Simulation summary

Mn_2 cluster on a 1T-HfS2 monolayer, minimum-energy surface-parallel geometry by r2SCAN+rVV10 → shortest Mn-Mn distance within the cluster 2.56 Å, shortest distance to a surface S atom 2.38 Å, net Bader charge on the cluster 1.46 e, net Hirshfeld spin moment on the cluster 0.2 μB, adhesion energy against the free cluster frozen in this shape (positive if bound) 3.59 eV
Mn_4 on the α-cristobalite SiO2(101) surface, surface F concentration 4.9 nm⁻², lowest-energy non-flat-lying structure by r2SCAN+rVV10 → shortest Mn-Mn distance within the cluster 2.73 Å, shortest distance to a surface F atom 3.00 Å, net Bader charge on the cluster 0.15 e, net Hirshfeld spin moment on the cluster 19.8 μB, adhesion energy against the free cluster frozen in this shape (positive if bound) 0.35 eV
a 4-atom Mn cluster on Ru(0001), with a full layer of H in fcc hollows, lowest heaped or upright form by r2SCAN+rVV10 → shortest Mn-Mn distance within the cluster 2.57 Å, shortest distance to a surface H atom 1.93 Å, net Bader charge on the cluster 1.72 e, net Hirshfeld spin moment on the cluster 1.0 μB, adhesion energy against the free cluster frozen in this shape (positive if bound) 6.84 eV
a 3-atom Mn cluster on β-Si3N4(10-10) with 4.5 NH2 and 4.5 NH per nm², lowest flat-lying form by r2SCAN+rVV10 (remark: may include a change of the surface itself; its magnetic state differs between methods) → shortest Mn-Mn distance within the cluster 2.66 Å, shortest distance to a surface N atom 2.18 Å, net Bader charge on the cluster 0.19 e, net Hirshfeld spin moment on the cluster 12.9 μB, adhesion energy against the free cluster frozen in this shape (positive if bound) 2.03 eV
2-atom manganese cluster adsorbed on θ-TaN(0001) whose next N sites are all filled by NH, minimum-energy surface-parallel geometry by PBEsol (remark: an idealized termination) → shortest Mn-Mn distance within the cluster 2.47 Å, shortest distance to a surface N atom 1.90 Å, net Bader charge on the cluster 1.49 e, net Hirshfeld spin moment on the cluster 0.0 μB, adhesion energy against the free cluster frozen in this shape (positive if bound) 4.86 eV